Simulation summary

1. tetragonal BaAg2C4N4 (I4/mmm), compare: mixture: RPBE volume in RPBE 23.45 Å³ per atom, formation energy in RPBE -0.008 eV per atom